First-principles data

Crystal, Space group, Functional, Formation enthalpy [eV atom⁻¹]
BeNaN, No. 64, r²SCAN, -0.75
CdIBr, No. 26, HSE06+D3, -0.77